Task: estimate the DFT-r2SCAN result for VHfCN (I4$_1$md, tetragonal).
Answer: mean atomic volume 10.6 A^3/atom